1. interstitial C near the interface of nitrided SiO2 on the polar faces of 4H-SiC, 1.8 Å into the amorphous SiO2 from interface 1, the Si face, (0001), of 4H-SiC against nitrided SiO2, bonded to 1 C + 1 H at charge +2, bonded to 1 C + 2 Si at charge -2: TASK (remark: one site in one model; shallow levels aren't counted; its rebonding leaves an atom further out short of a bond; the defect moves or rebonds away from this site) favoured charge state with the Fermi energy at the 4H-SiC VBM 2 e, stable charge state at the CBM of 4H-SiC 0.00 e